Simulation summary

Crystal	Space group	System	Method	Remark	Result	lab value
Al2TaNbO8	Cm	neutral Al vacancy (site 1 of 2), 36-atom cell, from the pure elements	r2SCAN+rVV10	doubtful: it includes the strain energy of another functional's geometry	formation enthalpy 13.83 eV	-
SrCoO$_{6}$At	P312, trigonal	-	r2SCAN	-	cell volume per atom 13.9 Å^3/atom	-
tetragonal barium metatitanate	P4mm, tetragonal	-	rigid-ion Morse (force field)	doubtful	Voigt–Reuss–Hill shear modulus 87.75 GPa; Young's modulus (Voigt–Reuss–Hill average) 223.2 GPa; elastic constant C$_{11}$ 227.5 GPa; elastic constant C$_{12}$ 130.5 GPa; elastic constant C$_{44}$ 130.5 GPa; polycrystalline Poisson's ratio ν (Hill average) 0.272	shear modulus = 37 GPa (298 K), Young's modulus = 110 GPa, C11 = 243 GPa (tetragonal, 298 K), C12 = 128 GPa (tetragonal, 298 K), C44 = 54.3 GPa (tetragonal, single crystal, constant electric field (E = 0)), Poisson's ratio = 0.325 (298 K)
ZrI2	-	S substituting for I (site 1 of 2) in a sheet, 1 in 24	HISS	-	calculated largest eigenvalue gap in the neighborhood of the Fermi level 0.840 eV; calculated electronic gap between occupied and empty levels 0.840 eV; net μ$_{spin}$ per cell 1 μB; largest on-site spin moment 0.678 μB	-
TiRh3	Pm-3m	Al substituting for Ti, 1 in 8	r2SCAN	-	mean density of states in a window of roughly ±0.4 eV centred on E$_{F}$ 0.827 states/eV per atom	-
ordered ZrS$_{1.5}$Te$_{0.5}$	C2/m, monoclinic	As-for-S substitution (site 2 of 3), 1 in 18	r2SCAN+D3(BJ)	-	substitutional energy 2.36 eV	-
Pt$_{2}$In$_{3}$	P$\bar{3}$m1, trigonal	Hf-for-In substitution (11-fold site), 16.7% Hf	LDA	-	mean density of states in a window of roughly ±0.4 eV centred on E$_{F}$ 0.292 states/eV per atom	-
In$_{6}$GaSb$_{7}$	P1, triclinic	neutral vacancy on the In sublattice (site 4 of 6), 28-atom cell	HSE06	-	calculated electronic gap between occupied and empty levels 0.000 eV	-
BaYNO	Pca21	-	HISS	-	calculated energy band gap 3.30 eV	-
CdO	Fm-3m	As substituting for Cd, 1 in 16	r2SCAN	-	mean density of states in a window of roughly ±0.4 eV centred on E$_{F}$ 0.047 states/eV per atom	-
BaY$_{2}$S$_{3}$	P$\bar{3}$m1, trigonal	-	r2SCAN+SOC	-	mean density of states in a window of roughly ±0.4 eV centred on E$_{F}$ 0.371 states/eV per atom	-
Ca2Au3Zn4Sn	P-4m2	-	BEEF-vdW	-	mean density of states in a window of roughly ±0.4 eV centred on E$_{F}$ 0.406 states/eV per atom	-
Ho2SbO2	I4/mmm	-	MACE-MPA-0 (machine-learned potential)	-	lowest optical-branch frequency at the BZ center (negative for an imaginary mode) 58.54 cm^-1	-
SrAuCuSi$_{2}$	I$\bar{4}$m2, tetragonal	(100)-oriented surface, 8.5 Å film	HSE06	-	calculated energy band gap 0.00 eV	-
ordered WTe$_{2.5}$Se$_{0.5}$	P1, triclinic	-	r2SCAN+rVV10	-	cell volume per atom 25.1 Å^3/atom	-
K$_{2}$CaMgAs$_{2}$	P$\bar{4}$m2, tetragonal	Si-for-As substitution, 1 in 8	MS0	doubtful: it includes the strain energy of another functional's geometry	substitutional energy 2.67 eV	-
Pt5Ni4	I4/mmm	-	r2SCAN	-	unit-cell edge length a 8.085 Å; c-axis lattice parameter 3.703 Å; ρ 16.61 g/cm3; average nearest-neighbor distance ⟨d$_{NN}$⟩ 2.626 Å; minimum atomic pair distance r$_{min}$ 2.625 Å	-
RaGaAs	P3m1, trigonal	(11$\bar{2}$0)-oriented surface, 8.7 Å film	HISS	-	IP 3.30 eV	-
WMo5Co7	R3m	Ta substituting for W, 1 in 4	r2SCAN	doubtful	substitutional energy -0.68 eV	-
ordered Mg$_{0.5}$Cd$_{0.5}$S	Pna2$_{1}$, orthorhombic	-	r2SCAN	-	cell volume per atom 24.0 Å^3/atom	-
strontium selenite	Pnma, orthorhombic	(100)-oriented surface, 18.7 Å film	TM	-	IP 5.62 eV	-
CaAl$_{2}$Te$_{4}$	I422, tetragonal	(100)-oriented surface, 12.0 Å film	sX-LDA	-	IP 6.12 eV	-
cubic Ru4NdSb12	Im-3, no. 204	neutral antimony-on-ruthenium antisite defect, supercell of 34 atoms	PBEsol	-	mean density of states in a window of roughly ±0.4 eV centred on E$_{F}$ 0.534 states/eV per atom; spin polarization ratio near the Fermi energy 58.80 %; net μ$_{spin}$ per cell 7.039 μB; largest on-site spin moment 3.264 μB	-
pentavanadium octasulfide	C2/m, monoclinic	Zr-for-vanadium substitution (site 1 of 3), 1 in 10	PBEsol	-	substitutional energy -1.13 eV	-
LaIrGe2	Cmcm	-	HSE06	-	calculated energy band gap 0.00 eV	-
stephanite (Ag$_{5}$SbS$_{4}$)	-	Cd-for-Sb substitution, 1 in 4	r2SCAN	-	unit-cell edge length a 7.781 Å; unit-cell edge length b 12.64 Å; c-axis lattice parameter 8.660 Å; mean dopant-site bond length (CN = 3) 2.456 Å; atomic volume change ΔΩ/Ω$_{0}$ 0.255 %	-
MoPd$_{5}$	Cmmm, orthorhombic	neutral vacancy on the Pd sublattice (site 2 of 3), 36-atom cell, Mo-rich	PET-OMat-S (machine-learned potential)	-	formation enthalpy 1.48 eV	-
ordered In$_{0.75}$Ga$_{0.25}$Te$_{0.25}$Se$_{0.75}$	Pm, monoclinic	two-dimensional structure, 1 layer	r2SCAN+D3(BJ)	doubtful	IP 5.87 eV	-
Ti$_{2}$Sn$_{3}$SSe$_{9}$	P1, triclinic	P-for-Se substitution (site 6 of 9), 1 in 18	LDA	-	mean density of states in a window of roughly ±0.4 eV centred on E$_{F}$ 0.468 states/eV per atom	-
Ti$_{2}$MoAu	Fm$\bar{3}$m, cubic	(110)-oriented surface, 6.7 Å film	HSE06	doubtful: it includes the strain energy of another functional's geometry	surface energy σ 2.22 J/m2	-
AuGaTe$_{2}$	Ibam, orthorhombic	two-dimensional structure, 2 layers	HSE06+D3(BJ)	-	calculated minimum vertical band gap 1.285 eV; directionally averaged hole effective mass (harmonic mean) 0.264 m_e	-
Na$_{2}$Cu$_{2}$ZrS$_{4}$	C2/m, monoclinic	-	r2SCAN	-	cell volume per atom 18.4 Å^3/atom	-